Simulation summary

[DFT (r2SCAN)] K2ZnSnSeTe3 (space group Cm): mean bond length between the K site and its 4 nearest neighbours = 3.462 Å